Computed values

With r2SCAN meta-GGA, we obtain for Sc4ZnAuAg6 in I4mm a bulk modulus B$_0$ of 102 GPa.
With SOGGA11, we obtain for Sc4P3Bi in Pm-3m (on the lattice of Y4P3Bi) a bulk modulus B$_0$ of 38 GPa.
Calculations on CaPt2ZnGe in P4/nmm with DFT (PBEsol) yield a bulk modulus B$_0$ of 113 GPa.
With r2SCAN meta-GGA, we obtain for Fe$_2$NiPtSn$_4$V$_4$ in I$\bar{4}$ a bulk modulus B$_0$ of 160 GPa.
With DFT (PBEsol), we obtain for InAlPSb in P3m1 a bulk modulus B$_0$ of 59 GPa.
Calculations on BaZnBiSb in I4/mmm with r2SCAN meta-GGA yield a bulk modulus B$_0$ of 39 GPa.
With PET-OMat-S (machine-learned potential), we obtain for AsNbTi in P4/nmm a bulk modulus B$_0$ of 144 GPa.
Calculations on Mg$_2$SSe in I$\bar{4}$2d with vdW-DF2 yield a bulk modulus B$_0$ of 48 GPa.
With r2SCAN meta-GGA, we obtain for Y3CuS6 in P-1 a bulk modulus B$_0$ of 67 GPa.
Calculations on NiPd$_5$ in P$\bar{6}$2m with MACE-MPA-0 (machine-learned potential) yield a bulk modulus B$_0$ of 150 GPa.
Calculations on SnTe$_3$Th in P2$_1$/m with DFT (PBEsol) yield a bulk modulus B$_0$ of 39 GPa.
With EAM (force field), we obtain for Co$_3$Ni in P4/nmm a bulk modulus B$_0$ of 178 GPa.
With PET-OMat-S (machine-learned potential), we obtain for AuCaGeZn$_2$ in I4mm a bulk modulus B$_0$ of 67 GPa.
With SevenNet-0 (machine-learned potential), we obtain for Al$_2$SSn in I$\bar{4}$2d a bulk modulus B$_0$ of 61 GPa.
With DFT (PBEsol), we obtain for Co$_3$Ta in Pmmn a bulk modulus B$_0$ of 236 GPa.
Calculations on Mo2RhNi in P4/mmm with HSE06 hybrid DFT yield a bulk modulus B$_0$ of 281 GPa.
With PET-OMAD-S (machine-learned potential), we obtain for Bi$_2$PZr$_3$ in Cmcm a bulk modulus B$_0$ of 106 GPa.
With DFT (PBEsol), we obtain for dicopper tin trisulfide in Immm a bulk modulus B$_0$ of 98 GPa.
Calculations on CdWN2 in P63/mmc (on the lattice of ZnWN2) with r2SCAN meta-GGA yield a bulk modulus B$_0$ of 465 GPa.
Calculations on Ag2ZnSnSe3Te in Cm with DFT (PBEsol) yield a bulk modulus B$_0$ of 53 GPa.
With MACE-MPA-0 (machine-learned potential), we obtain for Au$_2$GaTe$_3$ in Cc a bulk modulus B$_0$ of 47 GPa.
Calculations on CuPd$_2$Pt$_3$ in P$\bar{3}$m1 with DFT (PBEsol) yield a bulk modulus B$_0$ of 242 GPa.
Calculations on Cu$_3$NbV$_2$ in P4/mmm with r2SCAN meta-GGA yield a bulk modulus B$_0$ of 180 GPa.
Calculations on Co$_2$Ga$_3$Ni in P4/mmm with SevenNet-0 (machine-learned potential) (remark: doubtful: it relaxed to a cell whose proportions differ from the given one's by over 8%) yield a bulk modulus B$_0$ of 170 GPa.